Simulation summary

melt-quenched amorphous InGaZnO4 (quench rate 3 K/ps), O atom (bonded to 3 In and 1 Ga at 2.06 to 2.35 Å), melt-quench model no. 7, without defects | r2SCAN with semicore states (remark: such values missed their lab check; a learned potential made the glass) | quadrupole coupling C_Q of ¹⁷O 2.89 MHz